First-principles data

[r²SCAN+U] K2Ni2O7Si2 (C2/m): largest atomic moment = 1.68 μB, magnetisation = 0.00 T, lead of parallel spins over the best other order = -1 meV per magnetic atom
[r²SCAN] CoOs3Si4(211) surface (Im-3m): surface energy = 1.6 J/m²